* CaF2 [Fm-3m], Rh on Ca's site: DD-RSH-CAM shortest Rh–F bond length, q = +3 1.94 Å, off-center displacement of Rh (charge state +3) 0.00 Å, shortest Rh–F bond length, q = +2 1.89 Å, off-center displacement of Rh (charge state +2) 0.01 Å, shortest Rh–F bond length, q = +1 1.97 Å, off-center displacement of Rh (charge state +1) 0.00 Å
* fluorinated bixbyite Y2O3(111), with 3.1 bridging F per nm², C atom (in C2H3O2; bonded to 2 O and C) of reacted acetic acid (split into C2H3O2 (on Y) and H (on O)), coverage 0.52 per nm²: r²SCAN ΔSCF on r²SCAN+rVV10 geometries (remark: its lab check passed, but had no case like this; other products may be lower; less sure, as electrons probably drifted into a level that the hole pulls down) C 1s BE (vs. E_vac of the adsorbate-free surface, one-point calibration to experiment) 293.50 eV
* bilayer of GaSe-type Ga2SSe (S-Ga-Ga-Se from the bottom) on HfS2 in AbC AccA stacking, sites lettered from the bottom, anions in capitals, strained to a common lattice: rev-vdW-DF2 (remark: not checked against measurements) electrostatic potential offset between vacuum plateaus (top minus bottom) 260.7 mV, interlayer shear phonon frequency with the layers treated as rigid 15.1 cm-1, rigid-layer compressional mode frequency 30.4 cm-1
* Nb5B6 [Cmmm], (001) top surface, current along [100], single crystal with fully diffuse surfaces, with the a axis shorter than b: r²SCAN + a Boltzmann size-effect model (remark: not checked against measurements; its bulk resistivity comes from a calculation that missed its lab check) 295 K resistivity of a 5 nm-thick film 22.4 μΩ cm, 295 K resistivity of a 10 nm-thick film 16.8 μΩ cm, 295 K resistivity of a 20 nm-thick film 13.7 μΩ cm
* beta-gallia [C2/m], Li dopant on a Ga site neighboring a S dopant on an O site, charge +1, spin 1/2, on the Ga site with 4 O at a mean 1.84 Å and the O site with 3 Ga at a mean 1.91 Å, about C1 symmetry, nucleus: Ga with 4 O at 1.81 to 1.94 Å, 2.94 Å from the atom with the most spin: HSE (remark: this charge is never the stable one; the isotropic part lacks core polarization) ⁶⁹Ga A-tensor eigenvalue of least magnitude 16.3 MHz, intermediate-magnitude principal value of the ⁶⁹Ga hyperfine tensor 16.6 MHz, principal value of A(⁶⁹Ga) with the greatest magnitude 25.1 MHz
* a single Ag adatom at an A step (with a square microfacet) of Ti(0001): transition-state theory on r²SCAN+rVV10 with PBEsol's prefactor (remark: this method missed its lab check on barriers; the prefactor is assumed, and may be tenfold off) kex,down per path (T = 25 °C) 410000 s⁻¹, kex,down per path (T = 100 °C) 8.5e+06 s⁻¹, kex,down per path (T = 250 °C) 2.7e+08 s⁻¹, kex,down per path (T = 400 °C) 1.9e+09 s⁻¹
* Si–Si bond breaking by HF attack on Si(SiH3)(OH)2-SiH3 in water (cluster model for Si), no further explicit waters, etchant at 1 mol/L, direct path with no adduct: PBE0-D3(BJ)/SMD//B3LYP-D4 (remark: this method missed its lab check) ΔG(separated reactants → reactant complex) at 25 °C 1.7 kJ/mol, free energy of the activated complex relative to the isolated reactants, Si-F bond forming as the Si-Si bond breaks with H transfer, 25 °C 151.3 kJ/mol, relative Gibbs energy of the post-reaction complex (25 °C, separated reactants as zero) -116.4 kJ/mol
* F-43m GaP host with selenium incorporated at 1.56% of the phosphorus lattice positions (3.9×10²⁰ cm⁻³), periodic array of neutral dopants, at the undoped r2SCAN lattice, no spin-orbit coupling: LAK on r²SCAN geometries (remark: the same calculation in HSE06 missed its lab check; the sampled k-points may miss some valleys) Fermi level position above the VBM 2.373 eV, optical (conductivity) effective mass of electrons 0.399 m_e, unscreened plasma energy ħω_p 1.15 eV
* m-zirconium oxide, Ti dopant on a Zr site, net spin 1 μB at charge -1 and 2 μB at charge -2: HISS (remark: the host also self-traps holes; such values missed their lab check) emission linewidth at 0 K for hole capture by the -2 charge state 0.61 eV
* amorphous In-Ga-Zn-O (In:Ga:Zn = 1:3:6), O atom (bonded to 1 Ga and 3 Zn at 1.86 to 2.08 Å), defect-free, quenched sample 6: r²SCAN (remark: such values missed their lab check; a learned potential made the glass) ¹⁷O quadrupolar coupling constant C_Q -3.12 MHz, EFG tensor asymmetry 0.68
* wurtzite AlN [P63mc], Sr on Al's site, charge +1, spin 1, about Cs symmetry, nucleus: N with 4 Al at 1.85 to 1.90 Å, 2.78 Å from the atom with the most spin, mean of 2 alike: PBEsol on HSE06 geometries ¹⁴N Fermi contact hyperfine constant 1.03 MHz, nitrogen-14 anisotropic hyperfine parameter (A∥ − a)/2 1.73 MHz, integrated spin magnetization in the atom's Voronoi volume 0.064 electrons
* HfB2 [P6/mmm], Al migration by the vacancy mechanism, on Hf's site, paired with a vacancy of Hf: RPBE on r²SCAN geometries (remark: not checked against measurements; may not be converged with the cell's size) Eb(solute–vacancy), with Eb > 0 for attraction -0.01 eV
* tungsten monocarbide [P-6m2], In dopant on a W site: optB86b-vdW on r²SCAN geometries (remark: not checked against measurements) solution energy of In relative to bulk In and bulk W 5.94 eV
* amorphous form of InGaZnO4, O atom (bonded to 2 Ga and 1 Zn; to 3 Ga and 1 Zn without the defect; 2.66 Å from the defect) at an O vacancy holding one H (charge -1; as H on metal; the missing O was bonded to 1 In, 2 Ga and 1 Zn; nearest metals Zn at 1.9 Å, Ga at 1.9 Å, In at 2.5 Å, Ga at 2.9 Å and Ga at 3.1 Å): HSE06 on r²SCAN geometries (remark: such values missed their lab check; a learned potential made the glass; it may ionize in a larger cell; metals trap two of the electrons, and in HSE06 such forms are almost never as stable as charge +1; includes a lasting rearrangement of the glass) ¹⁷O quadrupolar coupling constant C_Q 4.38 MHz
* HfSiO4 [I41/amd], Co on Hf's site, net spin 6 μB at charge +1 and 5 μB at charge 0: HISS + one-dimensional multiphonon theory with HSE06 coupling (remark: the same atoms are lower as another defect; the spin is unsure; from an extrapolated curve; near or past the s-wave limit, so it only shows fast capture; such values missed their lab check badly, and real capture can be far faster) hole capture cross section by direct multiphonon emission at room temperature for the defect in charge state 0 1.8e-14 cm²
* alpha-quartz SiO2 [P3221], S on O's site next to Zr on Si's site, charge +1, spin 1/2, about C1 symmetry, nucleus: Si with 3 O at 1.60 Å and 1 S at 2.13 Å, 2.13 Å from the atom with the most spin: DD-PBE0 on HSE06 geometries integrated spin magnetization in the atom's Voronoi volume 0.009 electrons
* breaking of the Si-Ge bond in a cluster model of SiGe, SiF3-Ge(SiH3)3, on reaction with OH⁻ in the aqueous phase, 3 further explicit waters, etchant at 1 mol/L, associative path: PBE0-D3(BJ)/SMD//B3LYP-D4 (remark: this method missed its lab check; rough, as its top isn't a saddle; ωB97M-V's barriers for Ge and SiGe are far above those from measured etch rates) ΔG‡(25 °C, largest rise from reactants or any earlier minimum) 38.2 kJ/mol, log10 of the per-bond transition state theory rate in s⁻¹ at 25 °C in 1 M etchant 6.1
* monoclinic HfO2 [P21/c], Sr on Hf's site next to interstitial Cu, charge 0, spin 1/2, about C1 symmetry, nucleus: O with 1 Cu at 1.90 Å, 2 Hf at 2.11 to 2.12 Å and 1 Sr at 2.42 Å, 1.9 Å from the atom with the most spin: DD-PBE0 on HSE06 geometries ¹⁷O isotropic hyperfine coupling constant -28.9 MHz, ¹⁷O anisotropic hfi parameter (A∥ − a)/2 -16.8 MHz, ¹⁷O NQCC 4.70 MHz, integrated spin magnetization in the atom's Voronoi volume 0.094 electrons
* gaseous GeMe3(dmp), name: (3-dimethylaminopropyl)trimethylgermane: binary-encounter-Bethe (BEB) theory on Hartree-Fock orbitals with an ωB97M-V threshold (remark: not checked against measurements) electron-impact TICS at 70 eV 27.7 Å², electron-impact TICS at 100 eV 26.9 Å², electron-impact TICS at 200 eV 21.2 Å², electron-impact TICS at 500 eV 12.3 Å², electron-impact TICS at 1000 eV 7.42 Å²
* Al3Ir [P63/mmc], free-standing 0.39 nm thick (0001) film, 3 atomic layers, both faces Al-terminated and cut 1.32 Å above the next Al/Ir layer, 300 K, current along [1-100]: RPBE on rescaled r²SCAN geometries (remark: not checked against measurements; very sensitive to the Fermi level; run without spin, though it may be magnetic) ballistic electrical conductance per unit transverse length 3.51 G₀/nm, area-normalized ballistic conductance 0.694 ×10¹⁵ S/m², bulk-normalized ballistic conductance per area 2.72, σ/σ_bulk in the constant relaxation time approximation with τ = τ_bulk 1.35
* In monomer at a close-packed step on Pt(100): transition-state theory on PBEsol with r²SCAN+rVV10's prefactor (remark: the same calculation in r2SCAN+rVV10 missed its lab check on barriers) hopping rate per path for step descent at 25 °C 3.5 s⁻¹, hopping rate per path for step descent at 100 °C 910 s⁻¹, hopping rate per path for step descent at 250 °C 510000 s⁻¹, hopping rate per path for step descent at 400 °C 1.7e+07 s⁻¹
* palladium monosilicide [Pnma], MnP-type structure, axes b < a < c, in tension along [001], other stresses relaxed: r²SCAN relative change in volume ΔV/V0 under 15% tensile strain 1.1 %, relative change in volume ΔV/V0 under 17.5% tensile strain 1.0 %, relative change in volume ΔV/V0 under 20% tensile strain 0.6 %
* breaking of the Zr-O bond by H3PO4(aq) in zirconium silicate modeled as the cluster ZrF3-OSi(OH)3, 3 further explicit waters, etchant at 1 mol/L, a path on which the metal first binds the new group: ωB97M-V/SMD//B3LYP-D4 (remark: this method missed its lab check; includes the metal's uptake of water; the metal may hold too few waters; forms with a further bridge, which can be much lower, were left out) relative Gibbs energy of the post-reaction complex (25 °C, separated reactants as zero) -82.7 kJ/mol
* short-circuited Ir/o-Hf0.5Zr0.5O2/Ir heterostructure (polar Pca2_1 phase, all layers (111)-oriented), 6 cation planes thick, ordered alloy, fcc Ir strained to fit the film, abrupt single-domain model, polarization counted from cubic fluorite, with 1/2 O added for each outermost cation at its top interface, polarized toward the top interface: PBEsol on r²SCAN+rVV10 geometries (remark: not checked against measurements; includes any change in the interface's reconstruction) relative formation energy ΔEf (stoichiometric interface as zero, O2 reservoir at 0 K, uncorrected) -2.08 eV per O added
* P transport along the coincidence interface of Rh(111) with TaN(0001) of WC type, N-terminated, matched at 16:13 surface cells, rotated by 13.9°, TaN strained by 1.5% and 1.5%: GGA-PBEsol (remark: the same calculation in r2SCAN missed its lab check; an idealized interface) substitutional phosphorus energy relative to the most stable phosphorus state there 0.00 eV, relative energy of the substitutional P–vacancy pair on Rh sites, referenced to the most stable P state there 0.16 eV
* CH3CHNCH3/NiSi(010) (Ni/Si-terminated, axis convention b < a < c): optB88-vdW//rev-vdW-DF2 (remark: the same calculation in rev-vdW-DF2 missed its lab check on binding energies) G_ads (harmonic), 10 Pa, 200 °C -0.78 eV, G_ads (harmonic), 10 Pa, 300 °C -0.49 eV, G_ads (harmonic), 10 Pa, 400 °C -0.21 eV
* zirconium boride [P6/mmm], (10-11) surface, AlB2-type structure, 17.4 Å slab, relaxed in the 1×1 cell, cut between atomic planes 1.45 Å apart, with B outermost on both sides, for the B atom 0.51 Å below the outermost atom: r²SCAN outward relaxation relative to the bulk-terminated position 0.08 Å, displacement parallel to the surface from the ideal bulk site 0.07 Å, q_Bader -0.66 e, nearest-neighbour B-B distance 1.772 Å
* reaction Sc(MeCp)3* → Sc(MeCp)2* + (MeCp)* on Al/Sc-terminated Al3Sc(111) precovered with 2.5 CH3CH(CH2)CH3 per nm², 2.03 nm² cell: RPBE//rev-vdW-DF2 (remark: the barrier may be too high, as the path starts above the reactants' lowest state; only an estimate, as no saddle converged; the clean surface's value is doubtful) coverage-induced shift of the transition-state energy from its clean-surface value, both relative to the gas phase 1.64 eV
* metallic rhodium [Fm-3m], in compression along [110], other stresses relaxed: r²SCAN compressive Cauchy stress at a compressive strain of 0.8% 3.61 GPa, compressive Cauchy stress at a compressive strain of 2% 9.63 GPa, compressive Cauchy stress at a compressive strain of 4% 21.3 GPa, compressive Cauchy stress at a compressive strain of 6% 34.9 GPa, compressive Cauchy stress at a compressive strain of 8% 50.4 GPa, compressive Cauchy stress at a compressive strain of 10% 68.0 GPa
* Al(C2H5)Cl2 adsorbed on Al-terminated D023-ZrAl3(110): rev-vdW-DF2 (remark: this method missed its lab check on binding energies) G_ads (harmonic), 10 Pa, 200 °C -0.65 eV, G_ads (harmonic), 10 Pa, 300 °C -0.37 eV, G_ads (harmonic), 10 Pa, 400 °C -0.10 eV
* YAl3N4 [Cm], Nb on Al's site, an ordered alloy, on the 2a site with 4 N neighbours at a mean 1.95 Å: r²SCAN with HSE06 band edges ZPL position for hole capture by a center of charge +1 2.52 eV, relaxation energy E_rel (hole capture, initial charge +1) 0.79 eV, mean phonon energy ħω for hole capture at q = +1 75 meV, lower bound to the Huang-Rhys S factor for hole capture at a centre in charge state +1 10.6, classical barrier for nonradiative hole capture in charge state +1 0.94 eV, emission linewidth at room temperature for hole capture by the +1 charge state 0.61 eV
* amorphous In-Ga-O with In:Ga = 1:2, O atom (bonded to 1 In and 2 Ga at 1.83 to 2.14 Å), defect-free, quenched sample 3: HSE06 on r²SCAN geometries (remark: such values missed their lab check; a learned potential made the glass) ¹⁷O quadrupolar coupling constant C_Q 5.04 MHz